Calculated properties

r²SCAN gives Zr4C [Pm-3m] a density of states within about 0.4 eV of the Fermi level of 1.098 states/eV per atom. HSE06 predicts that HfNiAuSi2 [I-4m2] has a density of states within about 0.4 eV of the Fermi level of 0.247 states/eV per atom and a highest zone-centre vibration of the computed cell of 553.4 cm⁻¹. r²SCAN gives Mg2CoRhGa3 [P2/m] ((2+2) SL) a density of states within about 0.4 eV of the Fermi level of 0.449 states/eV per atom. HSE06 gives CrB4 (chromium tetraboride) [Pnnm] a density of states within about 0.4 eV of the Fermi level of 0.065 states/eV per atom. BEEF-vdW predicts that ZrTaSiGe3 [Pmm2] ((2+2) SL) has a density of states within about 0.4 eV of the Fermi level of 0.527 states/eV per atom. MGGAC gives IrRhGe2 [Pmc21] (1 + 1 superlattice) a density of states within about 0.4 eV of the Fermi level of 0.453 states/eV per atom. HSE12 gives Sc2Ag2Cu2InGa [P-4m2] ((1+1) SL) a density of states within about 0.4 eV of the Fermi level of 0.259 states/eV per atom, a shear modulus (Hill average) of 35.53 GPa, a Young's modulus (Hill average) of 95.17 GPa, a Poisson's ratio (Hill average) of 0.339, a longitudinal speed of sound in a polycrystal of 4.421 km/s and a transverse speed of sound in a polycrystal of 2.180 km/s. LDA predicts that Sr2Ag2Pd2ZnGe3 [P-4m2] (1 + 1 superlattice) has a density of states within about 0.4 eV of the Fermi level of 0.440 states/eV per atom. optPBE-vdW gives ZrTaNbMoS8 [Cm] (1 + 1 superlattice) a density of states within about 0.4 eV of the Fermi level of 0.541 states/eV per atom. vdW-DF3-opt1 gives YPtNiIn [P63mc] a density of states within about 0.4 eV of the Fermi level of 0.597 states/eV per atom. rev-vdW-DF2 gives Ru3AsP [P3m1] (3 + 3 superlattice) a density of states within about 0.4 eV of the Fermi level of 0.660 states/eV per atom. LAK gives ordered Zr0.5Ti0.5Si2 [Amm2] ((1+1) SL) a density of states within about 0.4 eV of the Fermi level of 0.249 states/eV per atom.